Computed values

compound & symmetry & case & functional & result \\
\hline
triclinic W$_2$Ni$_5$Ir$_2$ & No. 2 & 193Ir Mössbauer spectrum & r²SCAN & quadrupole splitting ΔE$_Q$ of Ir -1.12 mm/s; principal EFG component V$_{zz}$ at the Ir site -6.75 ×10²¹ V/m²; η of the EFG at Ir 0.66 \\
hexagonal BaSr$_2$Au$_6$ & No. 191 & 197Au Mössbauer spectrum & r²SCAN & quadrupole splitting ΔE$_Q$ of Au 2.88 mm/s; principal EFG component V$_{zz}$ at the Au site 27.0 ×10²¹ V/m²; η of the EFG at Au 0.18 \\
Ba2AuP2 & C2/m & 197Au Mössbauer spectrum & r²SCAN+rVV10 & quadrupole splitting ΔE$_Q$ of Au 5.55 mm/s; principal EFG component V$_{zz}$ at the Au site 51.9 ×10²¹ V/m²; η of the EFG at Au 0.20 \\
monoclinic La$_6$IrPt$_3$ & No. 14 & 193Ir Mössbauer spectrum & r²SCAN & quadrupole splitting ΔE$_Q$ of Ir 2.36 mm/s; principal EFG component V$_{zz}$ at the Ir site 15.2 ×10²¹ V/m²; η of the EFG at Ir 0.15 \\
HfRh2IrB & P4/mmm & 193Ir Mössbauer spectrum & r²SCAN & quadrupole splitting ΔE$_Q$ of Ir -2.72 mm/s; principal EFG component V$_{zz}$ at the Ir site -17.6 ×10²¹ V/m²; η of the EFG at Ir 0.00 \\
orthorhombic Ca$_2$RhIrGe$_2$ & No. 72 & 193Ir Mössbauer spectrum & r²SCAN & quadrupole splitting ΔE$_Q$ of Ir 0.92 mm/s; principal EFG component V$_{zz}$ at the Ir site 5.82 ×10²¹ V/m²; η of the EFG at Ir 0.39 \\
tetragonal VFeIr$_2$ & No. 123 & 193Ir Mössbauer spectrum & r²SCAN & quadrupole splitting ΔE$_Q$ of Ir 1.68 mm/s; principal EFG component V$_{zz}$ at the Ir site 10.6 ×10²¹ V/m²; η of the EFG at Ir 0.38 \\
orthorhombic ErAu & No. 63 & 197Au Mössbauer spectrum & r²SCAN & quadrupole splitting ΔE$_Q$ of Au 2.32 mm/s; principal EFG component V$_{zz}$ at the Au site 21.8 ×10²¹ V/m²; η of the EFG at Au 0.11 \\
trigonal PdAuSn$_2$ & No. 164 & 197Au Mössbauer spectrum & r²SCAN & quadrupole splitting ΔE$_Q$ of Au -1.91 mm/s; principal EFG component V$_{zz}$ at the Au site -18.0 ×10²¹ V/m²; η of the EFG at Au 0.00 \\
cubic MnFeIrSi & No. 216 & 193Ir Mössbauer spectrum & r²SCAN & quadrupole splitting ΔE$_Q$ of Ir 0.70 mm/s; principal EFG component V$_{zz}$ at the Ir site 4.53 ×10²¹ V/m²; η of the EFG at Ir 0.00 \\
tetragonal CaAgAuSi$_2$ & No. 119 & 197Au Mössbauer spectrum & r²SCAN & quadrupole splitting ΔE$_Q$ of Au -0.54 mm/s; principal EFG component V$_{zz}$ at the Au site -5.11 ×10²¹ V/m²; η of the EFG at Au 0.00 \\
monoclinic AuNb(PO$_4$)$_2$ & No. 12 & 197Au Mössbauer spectrum & r²SCAN & quadrupole splitting ΔE$_Q$ of Au -3.34 mm/s; principal EFG component V$_{zz}$ at the Au site -31.4 ×10²¹ V/m²; η of the EFG at Au 0.16 \\
Rh2Au2Zn3 & R-3m & 197Au Mössbauer spectrum & r²SCAN & quadrupole splitting ΔE$_Q$ of Au 0.09 mm/s; principal EFG component V$_{zz}$ at the Au site 0.84 ×10²¹ V/m²; η of the EFG at Au 0.00 \\
orthorhombic Ti$_3$MoAu & No. 63 & 197Au Mössbauer spectrum & r²SCAN & quadrupole splitting ΔE$_Q$ of Au -0.16 mm/s; principal EFG component V$_{zz}$ at the Au site -1.46 ×10²¹ V/m²; η of the EFG at Au 0.40 \\
triclinic Ti$_6$IrN & No. 2 & 193Ir Mössbauer spectrum & r²SCAN & quadrupole splitting ΔE$_Q$ of Ir 3.85 mm/s; principal EFG component V$_{zz}$ at the Ir site 24.8 ×10²¹ V/m²; η of the EFG at Ir 0.20 \\
rhombohedral YPd$_3$Au$_3$ & No. 148 & 197Au Mössbauer spectrum & r²SCAN & quadrupole splitting ΔE$_Q$ of Au 1.36 mm/s; principal EFG component V$_{zz}$ at the Au site 12.3 ×10²¹ V/m²; η of the EFG at Au 0.48 \\
hexagonal NdAuSb & No. 194 & 197Au Mössbauer spectrum & r²SCAN & quadrupole splitting ΔE$_Q$ of Au -0.56 mm/s; principal EFG component V$_{zz}$ at the Au site -5.24 ×10²¹ V/m²; η of the EFG at Au 0.00 \\
tetragonal Ba$_2$AuZn$_4$Ge$_3$ & No. 115 & 197Au Mössbauer spectrum & r²SCAN & quadrupole splitting ΔE$_Q$ of Au 2.98 mm/s; principal EFG component V$_{zz}$ at the Au site 28.1 ×10²¹ V/m²; η of the EFG at Au 0.00 \\
orthorhombic La$_2$Ir & No. 62 & 193Ir Mössbauer spectrum & r²SCAN & quadrupole splitting ΔE$_Q$ of Ir 6.84 mm/s; principal EFG component V$_{zz}$ at the Ir site 42.2 ×10²¹ V/m²; η of the EFG at Ir 0.56 \\
orthorhombic RbIr$_2$F$_{11}$ & No. 72 & 193Ir Mössbauer spectrum & r²SCAN & quadrupole splitting ΔE$_Q$ of Ir 0.33 mm/s; principal EFG component V$_{zz}$ at the Ir site 2.10 ×10²¹ V/m²; η of the EFG at Ir 0.22 \\
RhPt6Au & C2/m & 197Au Mössbauer spectrum & r²SCAN & quadrupole splitting ΔE$_Q$ of Au 0.10 mm/s; principal EFG component V$_{zz}$ at the Au site 0.83 ×10²¹ V/m²; η of the EFG at Au 0.73 \\
rhombohedral SrCuAu$_2$ & No. 166 & 197Au Mössbauer spectrum & r²SCAN & quadrupole splitting ΔE$_Q$ of Au 2.14 mm/s; principal EFG component V$_{zz}$ at the Au site 20.1 ×10²¹ V/m²; η of the EFG at Au 0.00 \\
monoclinic AuInGa$_4$ & No. 12 & 197Au Mössbauer spectrum & r²SCAN & quadrupole splitting ΔE$_Q$ of Au -1.46 mm/s; principal EFG component V$_{zz}$ at the Au site -13.6 ×10²¹ V/m²; η of the EFG at Au 0.26 \\
tetragonal Rb$_5$PdAuO$_2$ & No. 123 & 197Au Mössbauer spectrum & r²SCAN+rVV10 & quadrupole splitting ΔE$_Q$ of Au 0.02 mm/s; principal EFG component V$_{zz}$ at the Au site 0.18 ×10²¹ V/m²; η of the EFG at Au 0.00 \\